Ce-doped t-HfO2 (P42/nmc, 12.5% Ce on cation sites), film constrained in plane to the (001) net of the polar phase, biaxially strained by +2%, own lowest-energy orientation, alloy modeled by one Hf28Ce4O64 SQS
functional: r2SCAN+rVV10
remark: not checked against measurements; the tetragonal cell is distorted, and is tetragonal only on average
⟨ε∞⟩: 4.80

Ti-doped t-ZrO2 (P42/nmc, 6.25% Ti on cation sites), film constrained in plane to the (111) net of the polar phase, biaxially strained by +2%, own lowest-energy orientation, alloy modeled by one Zr30Ti2O64 SQS
functional: r2SCAN+rVV10
remark: not checked against measurements; the tetragonal cell is distorted, and is tetragonal only on average
⟨ε∞⟩: 5.11

La,Gd-codoped t-ZrO2 (P42/nmc) with 6.25% La and 6.25% Gd on the cation sublattice and 3.12% of O sites vacant for charge compensation, fully relaxed, single Zr28La2Gd2O62 SQS
functional: GGA-PBEsol
remark: not checked against measurements
⟨ε∞⟩: 5.45

tetragonal (P42/nmc) ZrO2 with Lu on 12.5% of the cation sites and compensating vacancies on 3.12% of the O sites, stress-free, one quasi-random Zr28Lu4O62 cell
functional: r2SCAN+rVV10
remark: not checked against measurements
⟨ε∞⟩: 4.97

erbium-doped tetragonal HfO2 (space group P42/nmc) with Er on 12.5% of its cation sites and compensating vacancies on 3.12% of its O sites, fully relaxed, single Hf28Er4O62 SQS
functional: r²SCAN
remark: not checked against measurements; the tetragonal cell is distorted, and is tetragonal only on average
⟨ε∞⟩: 4.62

nickel-doped tetragonal ZrO2 (space group P42/nmc) with Ni on 9.38% of its cation sites and compensating vacancies on 4.69% of its O sites, fully relaxed, single Zr29Ni3O61 SQS
functional: r2SCAN+rVV10
remark: not checked against measurements
⟨ε∞⟩: 5.07

cerium-doped Hf0.25Zr0.75O2, monoclinic P21/c polymorph, 6.25% cation-site doping, fully relaxed, single Zr23Hf7Ce2O64 SQS
functional: GGA-PBEsol
remark: not checked against measurements
⟨ε∞⟩: 5.36

gadolinium-doped tetragonal Hf0.5Zr0.5O2 (space group P42/nmc) with Gd on 6.25% of its cation sites and compensating vacancies on 1.56% of its O sites, fully relaxed, single Hf15Zr15Gd2O63 SQS
functional: r2SCAN+rVV10
remark: not checked against measurements; the tetragonal cell is distorted, and is tetragonal only on average; the cell is held, and may deform if free; the atoms moved further after the cell was relaxed, which leaves some stress
⟨ε∞⟩: 4.87

Pca2₁ Hf0.5Zr0.5O2 with 12.5% Gd on cation sites, compensated by vacancies on 3.12% of O sites, (111) layer biaxially strained by +2%, one Hf14Zr14Gd4O62 quasirandom cell, no configurational averaging
functional: GGA-PBEsol
remark: not checked against measurements; the polar phase is strongly distorted
⟨ε∞⟩: 5.17

Y,Sc-codoped t-HfO2 (P42/nmc) with 6.25% Y and 6.25% Sc on the cation sublattice and 3.12% of O sites vacant for charge compensation, fully relaxed, single Hf28Y2Sc2O62 SQS
functional: GGA-PBEsol
remark: not checked against measurements; the tetragonal cell is distorted, and is tetragonal only on average
⟨ε∞⟩: 5.05

monoclinic (P21/c) Hf0.5Zr0.5O2 with La on 12.5% of the cation sites and Ta on 12.5% of the cation sites, stress-free, one quasi-random Hf12Zr12La4Ta4O64 cell
functional: LDA
remark: not checked against measurements
⟨ε∞⟩: 5.28

monoclinic (P21/c) Hf0.5Zr0.5O2 with Gd on 6.25% of the cation sites, Sc on 6.25% of the cation sites and compensating vacancies on 3.12% of the O sites, stress-free, one quasi-random Hf14Zr14Gd2Sc2O62 cell
functional: GGA-PBEsol
remark: not checked against measurements
⟨ε∞⟩: 4.98

Gd,Si-codoped t-ZrO2 (P42/nmc) with 12.5% Gd and 6.25% Si on the cation sublattice and 3.12% of O sites vacant for charge compensation, fully relaxed, single Zr26Gd4Si2O62 SQS
functional: LDA
remark: not checked against measurements; the tetragonal cell is distorted, and is tetragonal only on average
⟨ε∞⟩: 5.27

Pca2₁ Hf0.5Zr0.5O2 with 18.8% In on cation sites, compensated by vacancies on 4.69% of O sites, fully relaxed, single Hf13Zr13In6O61 SQS
functional: LDA
remark: not checked against measurements; the polar phase is strongly distorted; a more distorted form of the stress-free polar phase is lower
⟨ε∞⟩: 5.22

monoclinic (P21/c) ZrO2 with La on 6.25% and Ti on 3.12% of cation sites and compensating vacancies on 1.56% of O sites, fully relaxed, single Zr29La2TiO63 SQS
functional: GGA-PBEsol
remark: not checked against measurements
⟨ε∞⟩: 5.29

scandium-doped tetragonal HfO2 (space group P42/nmc) with Sc on 12.5% of its cation sites and compensating vacancies on 3.12% of its O sites, film constrained in plane to the (111) net of the polar phase, biaxially strained by 0%, own lowest-energy orientation, alloy modeled by one Hf28Sc4O62 SQS
functional: r²SCAN
remark: not checked against measurements; the tetragonal cell is distorted, and is tetragonal only on average
⟨ε∞⟩: 4.65

Ce-doped t-ZrO2 (P42/nmc, 6.25% Ce on cation sites), film constrained in plane to the (001) net of the polar phase, biaxially strained by +2%, own lowest-energy orientation, alloy modeled by one Zr30Ce2O64 SQS
functional: GGA-PBEsol
remark: not checked against measurements; the tetragonal cell is distorted, and is tetragonal only on average
⟨ε∞⟩: 5.38

Gd,Ti-codoped t-ZrO2 (P42/nmc) with 6.25% Gd and 3.12% Ti on the cation sublattice and 1.56% of O sites vacant for charge compensation, fully relaxed, single Zr29Gd2TiO63 SQS
functional: r2SCAN+rVV10
remark: not checked against measurements
⟨ε∞⟩: 5.07

Al-W co-doped m-ZrO2 (P21/c), 6.25 cat% Al and 3.12 cat% W, fully relaxed, single Zr29Al2WO64 SQS
functional: r2SCAN+rVV10
remark: not checked against measurements
⟨ε∞⟩: 4.85

t-phase (P42/nmc) ZrO2 with Sn dopants on 3.12% of cation sites and non-charge-compensating vacancies on 3.12% of O sites, fully relaxed, single Zr31SnO62 SQS
functional: r2SCAN+rVV10
remark: not checked against measurements
⟨ε∞⟩: 5.43

polar orthorhombic (Pca21) HfO2 with Zr on 50% of the cation sites, stress-free, one quasi-random Hf16Zr16O64 cell
functional: HSE06
remark: not checked against measurements
⟨ε∞⟩: 4.56

tetragonal P42/nmc phase of ZrO2 with 6.25% of the O sublattice left vacant without charge compensation, no external stress, supercell composition Zr32O60
functional: r²SCAN
remark: not checked against measurements
⟨ε∞⟩: 6.22

tetragonal (P42/nmc) ZrO2 with La on 6.25% of the cation sites, Ce on 3.12% of the cation sites and compensating vacancies on 1.56% of the O sites, stress-free, one quasi-random Zr29La2CeO63 cell
functional: r2SCAN+rVV10
remark: not checked against measurements
⟨ε∞⟩: 5.12

monoclinic (P21/c) HfO2 with Ce on 6.25% of the cation sites, with the dopants filling adjacent cation planes in turn, normal to the polar phase's c axis, stress-free, Hf30Ce2O64 cell
functional: r²SCAN
remark: not checked against measurements
⟨ε∞⟩: 4.68

nickel-doped tetragonal ZrO2 (space group P42/nmc) with Ni on 3.12% of its cation sites and compensating vacancies on 1.56% of its O sites, fully relaxed, single Zr31NiO63 SQS
functional: r2SCAN+rVV10
remark: not checked against measurements
⟨ε∞⟩: 5.10

In/Nb co-substituted Pca2₁ ZrO2 (In on 12.5% of cation sites, Nb on 12.5% of cation sites), fully relaxed, single Zr24In4Nb4O64 SQS
functional: HSE06
remark: not checked against measurements
⟨ε∞⟩: 4.76

yttrium-doped tetragonal HfO2 (space group P42/nmc) with Y on 18.8% of its cation sites and compensating vacancies on 4.69% of its O sites, fully relaxed, single Hf26Y6O61 SQS
functional: r²SCAN
remark: not checked against measurements; the tetragonal cell is distorted, and is tetragonal only on average; nearer to cubic than to tetragonal
⟨ε∞⟩: 4.55

yttrium-doped tetragonal HfO2 (space group P42/nmc) with Y on 12.5% of its cation sites and compensating vacancies on 3.12% of its O sites, film constrained in plane to the (111) net of the polar phase, biaxially strained by +2%, own lowest-energy orientation, alloy modeled by one Hf28Y4O62 SQS
functional: LDA
remark: not checked against measurements; the tetragonal cell is distorted, and is tetragonal only on average
⟨ε∞⟩: 5.02

P42/nmc tetragonal HfO2 containing 3.12% scandium and 3.12% niobium on the metal sites, fully relaxed, single Hf30ScNbO64 SQS
functional: r²SCAN
remark: not checked against measurements; the tetragonal cell is distorted, and is tetragonal only on average
⟨ε∞⟩: 4.71

Hf0.5Zr0.5O2:Dy (6.25 cat%) in the monoclinic P21/c phase with compensating V_O on 1.56% of sites, fully relaxed, single Hf15Zr15Dy2O63 SQS
functional: LDA
remark: not checked against measurements
⟨ε∞⟩: 5.05

Al,Sc-codoped t-HfO2 (P42/nmc) with 6.25% Al and 6.25% Sc on the cation sublattice and 3.12% of O sites vacant for charge compensation, fully relaxed, single Hf28Al2Sc2O62 SQS
functional: r²SCAN
remark: not checked against measurements; the tetragonal cell is distorted, and is tetragonal only on average
⟨ε∞⟩: 4.57

lead-doped tetragonal Hf0.5Zr0.5O2 (space group P42/nmc) with Pb on 3.12% of its cation sites and compensating vacancies on 1.56% of its O sites, fully relaxed, single Zr16Hf15PbO63 SQS
functional: r²SCAN
remark: not checked against measurements; the tetragonal cell is distorted, and is tetragonal only on average; the cell is held, and may deform if free
⟨ε∞⟩: 4.93